Q: What does PET-OMAD-S (machine-learned potential) give for GaAlSeS2 (Cm)?
A: The Hill-averaged shear modulus GH is 31.40 GPa, the E_Hill is 81.58 GPa, the highest phonon frequency at q = 0 for the cell used in the calculation is 437.4 cm⁻¹, the formation energy referenced to the Cm phases of GaAlS3 and GaAlSe3 is -0.372 meV per atom, the Poisson's ratio (Voigt–Reuss–Hill average) is 0.299 and the longitudinal sound velocity vl (polycrystalline) is 5.211 km s⁻¹.

Q: What does PET-OMAD-S (machine-learned potential) give for Ba2CaNBi (P4/mmm)?
A: The Hill-averaged shear modulus GH is 30.40 GPa, the E_Hill is 72.39 GPa, the highest phonon frequency at q = 0 for the cell used in the calculation is 189.9 cm⁻¹, the Poisson's ratio (Voigt–Reuss–Hill average) is 0.191, the longitudinal sound velocity vl (polycrystalline) is 3.651 km s⁻¹ and the vt (polycrystal) is 2.257 km s⁻¹.

Task: estimate the EAM (force field) result for monoclinic Al6MoTi (#12) (remark: doubtful: it relaxed to a cell whose proportions differ from the given one's by over 8%).
Answer: Hill-averaged shear modulus GH 20.71 GPa, E_Hill 54.72 GPa, Poisson's ratio (Voigt–Reuss–Hill average) 0.321, longitudinal sound velocity vl (polycrystalline) 4.590 km s⁻¹, vt (polycrystal) 2.356 km s⁻¹ and elastic Debye temperature θD 305.5 K

Q: What does SevenNet-0 (machine-learned potential) give for Mg2Zn2SiGeO8 (Imm2)?
A: The Hill-averaged shear modulus GH is 80.44 GPa, the E_Hill is 208.7 GPa, the highest phonon frequency at q = 0 for the cell used in the calculation is 767.4 cm⁻¹, the formation energy referenced to the Imma phases of MgZnSiO4 and MgZnGeO4 is 2.345 meV per atom, the Poisson's ratio (Voigt–Reuss–Hill average) is 0.297 and the longitudinal sound velocity vl (polycrystalline) is 7.674 km s⁻¹.

Task: estimate the GGA-PBE result for rhombohedral GaAlSbBi (#160) (remark: doubtful).
Answer: Hill-averaged shear modulus GH 22.92 GPa, E_Hill 58.04 GPa, C11 74.81 GPa, C12 27.86 GPa, C13 20.94 GPa and C33 83.15 GPa

Q: What does PET-OMat-S (machine-learned potential) give for orthorhombic Al2InP2As (#44)?
A: The Hill-averaged shear modulus GH is 38.17 GPa and the E_Hill is 96.73 GPa.

Q: What does PET-OMat-S (machine-learned potential) give for monoclinic ZnSiPAs (#9)?
A: The Hill-averaged shear modulus GH is 48.57 GPa, the E_Hill is 120.0 GPa, the Poisson's ratio (Voigt–Reuss–Hill average) is 0.235, the longitudinal sound velocity vl (polycrystalline) is 5.925 km s⁻¹, the vt (polycrystal) is 3.486 km s⁻¹ and the elastic Debye temperature θD is 418.9 K.

Q: What does MACE-MPA-0 (machine-learned potential) give for rhombohedral Zr2HfS3 (#155)?
A: The Hill-averaged shear modulus GH is 95.67 GPa, the E_Hill is 243.4 GPa, the highest phonon frequency at q = 0 for the cell used in the calculation is 289.8 cm⁻¹ and the formation energy referenced to the P-6m2 phases of HfS and ZrS is -2.057 meV per atom.